Simulation summary

| compound | space group | system | functional | remark | result |
|---|---|---|---|---|---|
| LaHBr2 | P6_3/mmc, #194 | free-standing 2D crystal, 2 layers | vdW-DF2 | - | VBM depth below vacuum 7.35 eV |
| Ba2SrCa (110) | F-43m, #216 | 6.6 Å film | r2SCAN+SOC | doubtful | DOS near E_F (about ±0.2 eV) 1.389 states/eV per atom |
| La3NiAl5 | P-62m, #189 | - | HISS+SOC | - | DOS near E_F (about ±0.4 eV) 0.399 states/eV per atom |
| B24C5As | P1 | close pair | AM05 | doubtful: it includes the strain energy of another functional's geometry | defect–defect interaction energy (negative if attractive) 0.456 eV |
| Pd2Au3AgIn3 | P-62m | neutral Au vacancy, 27-atom cell, from the pure elements | PET-OMat-S (machine-learned potential) | - | formation enthalpy 0.29 eV |
| PbSnS2 | - | thin film exposing the (10-10) face, about 8 Å thick ({211} on the underlying cubic axes) | r2SCAN meta-GGA | - | electron affinity 3.94 eV |
| In8P7As | Pmmm | Ge substituting for In (site 1 of 4), 1 in 16 | DFT (PBEsol) | - | DOS near E_F (about ±0.4 eV) 0.466 states/eV per atom |
| stibnite (antimony sulfide) | - | W_Sb (5-fold site), 1 in 16 | r2SCAN+rVV10 | - | total magnetic moment per cell 3 μB |